First-principles data

Crystal, Symmetry, Method, Mixing energy relative to Zn₄STe₃ and Cd₄STe₃ in the I4̄2m structure [meV atom⁻¹]
Cd2 S1 Te3 Zn2, C2, AM05, 3.791